{"formula": "4H-silicon carbide", "case": "substitutional sulfur on the carbon site, 4H polytype, hexagonal (h) C site, charge +2", "xc": "GGA-PBEsol", "distance from S to Si (the 3 nearest Si) [Å]": 2.17, "stretching force constant between S and Si (the 3 nearest Si) [eV/Å²]": 9.0, "distance from S to Si (the 4th nearest Si) [Å]": 2.19, "stretching force constant between S and Si (the 4th nearest Si) [eV/Å²]": 8.0}